{"formula": "BaSnSeS", "sg": "P63mc, hexagonal", "xc": "r2SCAN+rVV10", "mean Bader basin volume (Ba) [Å³]": 28.9, "mean Bader basin volume (Sn) [Å³]": 27.5, "mean Bader basin volume (Se) [Å³]": 39.7, "mean Bader basin volume (S) [Å³]": 35.0}